- ferromagnetic Ni(100) with subsurface interstitial H, 1.8 H atoms/nm², lowest-energy site 2.15–4.3 Å below the surface: rev-vdW-DF2 vibrational wavenumber of H in the frozen host (lowest of its three modes) 771 1/cm, H local vibrational mode (LVM) frequency, middle of three, host frozen 822 1/cm, H vibrational frequency (highest of three modes, frozen lattice) 830 1/cm
- atomic H on the Si-terminated hexagonal MoSi2(10-11) surface, most favorable site of the most weakly adsorbed atom at a surface coverage of 9.8 H atoms per nm² (7 per supercell), the rest left on the surface: rev-vdW-DF2 vibrational wavenumber of H in the frozen host (lowest of its three modes) 465 1/cm, H local vibrational mode (LVM) frequency, middle of three, host frozen 574 1/cm, H vibrational frequency (highest of three modes, frozen lattice) 1783 1/cm
- subsurface interstitial H under the Si-terminated ZrSi2(021) surface, axes c < a < b, the most weakly bound atom of an adsorbed layer of 9.8 H atoms/nm² (6 per cell), with the others left on the surface, most stable site 2.58 to 5.16 Å deep: rev-vdW-DF2 vibrational wavenumber of H in the frozen host (lowest of its three modes) 453 1/cm, H local vibrational mode (LVM) frequency, middle of three, host frozen 1275 1/cm, H vibrational frequency (highest of three modes, frozen lattice) 1318 1/cm
- atomic H on the Si-terminated MnP-type RhSi(011) surface, axes b < a < c, the most weakly bound atom of an adsorbed layer of 10.1 H atoms/nm² (8 per cell), with the others left on the surface, most stable site: rev-vdW-DF2 vibrational wavenumber of H in the frozen host (lowest of its three modes) 428 1/cm, H local vibrational mode (LVM) frequency, middle of three, host frozen 472 1/cm, H vibrational frequency (highest of three modes, frozen lattice) 1957 1/cm